DFT results

Compound; Space group; Case; Method; Remark; Result
TaSrNO2; Ima2; -1.5% equibiaxial strain in (001); DFT (r2SCAN); -; "elastic strain energy 8.722 meV per atom; mean in-plane normal stress in the tension-positive convention -6.873 GPa"
B2 AlIr; Pm-3m; under uniaxial strain of -0.75% in the [001] direction; DFT (r2SCAN); -; "elastic strain energy 0.834 meV per atom; uniaxial stress (+ tensile, − compressive) -2.506 GPa"
ordered In0.75Ga0.25As0.25Sb0.75; R3m; +1.6% equibiaxial strain in (10-10); PET-OMat-S (machine-learned potential); -; "elastic strain energy 3.722 meV per atom; mean in-plane normal stress in the tension-positive convention 1.143 GPa"
Co4Rh5Zn; P4/mmm; +2% uniaxial strain along [100], other dimensions held; PET-OMat-S (machine-learned potential); -; "elastic strain energy 4.112 meV per atom; uniaxial stress (+ tensile, − compressive) 5.032 GPa"
Al3Ag4; I4mm; (001) plane strained biaxially by +2.4%, remaining dimensions unchanged; DFT-PBEsol; -; "elastic strain energy 12.14 meV per atom; mean in-plane normal stress in the tension-positive convention 4.603 GPa"
PdNiHf8; P4/mmm; under uniaxial strain of +2% in the [110] direction; MACE-MPA-0 (machine-learned potential); -; "elastic strain energy 2.083 meV per atom; uniaxial stress (+ tensile, − compressive) 1.711 GPa"
chalcopyrite zinc tin arsenide; I-42d; uniaxial ε_[110] = +2.4%, ε⊥ = 0; DFT-PBEsol; -; "elastic strain energy 4.571 meV per atom; uniaxial stress (+ tensile, − compressive) 2.489 GPa"
YBO2Se; Cmc21; -1.2% uniaxial strain along [010]; DFT-PBEsol; -; "elastic strain energy 0.643 meV per atom; uniaxial stress (+ tensile, − compressive) -0.747 GPa"
MgTaAu6; P4/mmm; +2.4% biaxial strain in the (100) plane, other dimensions held; PET-MAD-S 1.6 (machine-learned potential); -; "elastic strain energy 14.52 meV per atom; mean in-plane normal stress in the tension-positive convention 5.216 GPa"
TaNbN; Cm; +1.5% biaxial strain in the (001) plane; DFT (r2SCAN); doubtful; elastic strain energy 8.771 meV per atom
RuMg2H6; Fm-3m; under uniaxial strain of -1% in the [111] direction; MACE-MPA-0 (machine-learned potential); -; "elastic strain energy 0.378 meV per atom; uniaxial stress (+ tensile, − compressive) -1.480 GPa"
Si2C3; Imma; +1.6% biaxial strain in the (010) plane; rVV10; -; "elastic strain energy 9.837 meV per atom; mean in-plane normal stress in the tension-positive convention 8.431 GPa"
IrIn6O12; R-3; +1% uniaxial strain along [0001]; N12; -; "elastic strain energy 0.604 meV per atom; uniaxial stress (+ tensile, − compressive) 1.772 GPa"
Nb5V2; I4/mmm; -3.6% biaxial strain in the (001) plane; DFT-PBEsol; -; "elastic strain energy 39.12 meV per atom; mean in-plane normal stress in the tension-positive convention -10.66 GPa"
Cd3SSe2; P3m1; under uniaxial strain of +3.6% in the [0001] direction; Stillinger-Weber (force field); -; "elastic strain energy 10.02 meV per atom; uniaxial stress (+ tensile, − compressive) 3.340 GPa"
C16H4Cl4N4; P-1; (010) plane strained biaxially by +1%, remaining dimensions unchanged; PET-OMAD-S+D3(BJ) (machine-learned potential); doubtful: it relaxed to a cell whose proportions differ from the given one's by over 8%; "elastic strain energy 0.235 meV per atom; mean in-plane normal stress in the tension-positive convention 0.278 GPa"